Simulation summary

Within B2GP-PLYP-D3(BJ)//ωB97X-D3(BJ), the gas-phase dissociation Zn(SMe) → Zn + SMe (remark: not checked against measurements) is found to have a BDE(0 K) of 0.93 eV.
Within r2SCAN-D4//ωB97X-D3(BJ), the gas-phase dissociation EtNH2 → C2H5 + NH2 (parent molecule: ethylamine) (remark: not checked against measurements) is found to have a BDE(0 K) of 3.23 eV.
Within PBE0-D3(BJ)//ωB97X-D3(BJ), WCl5(SH) → WCl5 + SH (gas phase) (remark: not checked against measurements) is found to have a BDE(0 K) of 1.44 eV.
Within ωB97M-V//ωB97X-D3(BJ), the gas-phase dissociation TaOCl3 → TaCl3 + O (remark: not checked against measurements; a ground state's spin is unsure; spin-contaminated) is found to have a BDE(0 K) of 7.91 eV.
Within B2GP-PLYP-D3(BJ)//ωB97X-D3(BJ), the gas-phase dissociation Hf(iPr)Cl3 → Hf(iPr)Cl2 + Cl (remark: not checked against measurements) is found to have a BDE(0 K) of 5.54 eV.
the gas-phase dissociation Ta(NtBu)(NEt2)3 → Ta(NEt2)3 + NtBu was studied in r2SCAN-D4//ωB97X-D3(BJ) (remark: not checked against measurements), where its BDE(0 K) equals 6.18 eV.
the gas-phase dissociation As(NMe2)3 → As(NMe2)2 + NMe2 was studied in B2GP-PLYP-D3(BJ)//ωB97X-D3(BJ) (remark: not checked against measurements), where its BDE(0 K) equals 2.45 eV.
Within ωB97M-V//ωB97X-D3(BJ), the dissociation of TaClBr4 into TaBr4 and Cl in the gas phase (remark: not checked against measurements) is found to have a BDE(0 K) of 3.40 eV.
Within r2SCAN-D4//ωB97X-D3(BJ), the gas-phase dissociation c-C4F7 → c-C4F6 + F (parent molecule: heptafluorocyclobutyl radical) (remark: not checked against measurements) is found to have a BDE(0 K) of 2.50 eV.
the dissociation of AlH2Br into AlH2 and Br in the gas phase was studied in r2SCAN-D4//ωB97X-D3(BJ) (remark: not checked against measurements), where its BDE(0 K) equals 4.38 eV.
Within PBE0-D3(BJ)//ωB97X-D3(BJ), the dissociation of CrS3 into CrS2 and S in the gas phase (remark: not checked against measurements) is found to have a BDE(0 K) of 2.99 eV.
Within r2SCAN-D4//ωB97X-D3(BJ), the gas-phase dissociation ReO3F → ReO3 + F (remark: not checked against measurements) is found to have a BDE(0 K) of 5.65 eV.
the gas-phase dissociation ZnCl2(py) → ZnCl2 + pyridine (py: pyridine) was studied in B2GP-PLYP-D3(BJ)//ωB97X-D3(BJ) (remark: not checked against measurements), where its BDE(0 K) equals 1.16 eV.
the separation of gas-phase Ni(C2H4) into neutral Ni and C2H4 fragments was studied in CCSD(T)//ωB97X-D3(BJ) (remark: not checked against measurements; some of this molecule's thresholds have a large triples correction), where its BDE(0 K) equals 1.63 eV.
the gas-phase dissociation disilazane → NSi2H6 + H was studied in CCSD(T)//ωB97X-D3(BJ) (remark: not checked against measurements), where its BDE(0 K) equals 4.71 eV.
the gas-phase dissociation Ge(O)Me2 → Ge(O)Me + CH3 was studied in ωB97M-V//ωB97X-D3(BJ) (remark: not checked against measurements), where its BDE(0 K) equals 2.86 eV.
Within r2SCAN-D4//ωB97X-D3(BJ), the gas-phase dissociation MoCp(allyl) → MoCp + allyl (remark: not checked against measurements; a ground state's spin is unsure) is found to have a BDE(0 K) of 3.43 eV.
Within r2SCAN-D4//ωB97X-D3(BJ), the gas-phase dissociation Si(iBu)Cl2 → SiCl2 + iBu (remark: not checked against measurements) is found to have a BDE(0 K) of 2.02 eV.
the gas-phase dissociation RuO2F2 → RuOF2 + O was studied in CCSD(T)//ωB97X-D3(BJ) (remark: not checked against measurements; some of this molecule's thresholds have a large triples correction), where its BDE(0 K) equals 3.69 eV.
Within r2SCAN-D4//ωB97X-D3(BJ), HfCl4(OH2) → HfCl4 + H2O (gas phase) (remark: not checked against measurements) is found to have a BDE(0 K) of 0.62 eV.
Within r2SCAN-D4//ωB97X-D3(BJ), the dissociation of GeH3Br into GeH2Br and H in the gas phase (remark: not checked against measurements) is found to have a BDE(0 K) of 3.35 eV.
the dissociation of GaH2 into GaH and H in the gas phase was studied in B2GP-PLYP-D3(BJ)//ωB97X-D3(BJ) (remark: not checked against measurements), where its BDE(0 K) equals 1.63 eV.
the gas-phase dissociation Ge(O)Me → GeO + CH3 was studied in r2SCAN-D4//ωB97X-D3(BJ) (remark: not checked against measurements), where its BDE(0 K) equals 0.62 eV.
the dissociation of Ru(O)H2 into Ru(O)H and H in the gas phase was studied in CCSD(T)//ωB97X-D3(BJ) (remark: not checked against measurements; some of this molecule's thresholds have a large triples correction), where its BDE(0 K) equals 2.78 eV.
Within PBE0-D3(BJ)//ωB97X-D3(BJ), the gas-phase dissociation ZnEt(OtBu) → Zn(OtBu) + C2H5 (remark: not checked against measurements) is found to have a BDE(0 K) of 2.84 eV.
Nb(NH2)4 → Nb(NH2)3 + NH2 (gas phase) was studied in PBE0-D3(BJ)//ωB97X-D3(BJ) (remark: not checked against measurements), where its BDE(0 K) equals 3.87 eV.
Within B2GP-PLYP-D3(BJ)//ωB97X-D3(BJ), the gas-phase dissociation Mo(iPrCp)2H → Mo(iPrCp)H + iPrCp (remark: not checked against measurements; a ground state's spin is unsure) is found to have a BDE(0 K) of 5.29 eV.
Within ωB97M-V//ωB97X-D3(BJ), the gas-phase dissociation SiH(vinyl) → SiH + C2H3 (remark: not checked against measurements) is found to have a BDE(0 K) of 3.66 eV.
the gas-phase dissociation Fe(PF3)2 → Fe(PF3) + PF3 was studied in r2SCAN-D4//ωB97X-D3(BJ) (remark: not checked against measurements; a ground state's spin is unsure), where its BDE(0 K) equals 1.47 eV.
Within PBE0-D3(BJ)//ωB97X-D3(BJ), PtCl(CO)2 → PtCl(CO) + CO (gas phase) (remark: not checked against measurements) is found to have a BDE(0 K) of 1.14 eV.
Within B2GP-PLYP-D3(BJ)//ωB97X-D3(BJ), the dissociation of TiOBr into TiBr and O in the gas phase (remark: not checked against measurements) is found to have a BDE(0 K) of 7.20 eV.
the dissociation of CClBr into CBr and Cl in the gas phase was studied in CCSD(T)//ωB97X-D3(BJ) (remark: not checked against measurements), where its BDE(0 K) equals 3.33 eV.